Calculated properties

When the neutral Rh self-interstitial in Sr2RhPt3Si4 [P-4m2] (30-atom cell, from the pure elements) is calculated with PET-OMat-S (machine-learned potential), the defect formation energy is 1.8 eV. When Ba2HfSe4 [P21/m] is calculated with r²SCAN+rVV10, the formation energy per atom is -2.0 eV atom⁻¹. We ran GGA-PBEsol on a neutral In vacancy (next to 3 As and 1 P) in In5Ga3P3As5 [Pmm2] (32-atom cell, from the pure elements) and found that its defect formation energy is 3.2 eV. When a sheet of In2Ga2SSe3 [Pm] (2 layers) is calculated with DFT-LDA (remark: doubtful), the electron affinity χ is 4.9 eV.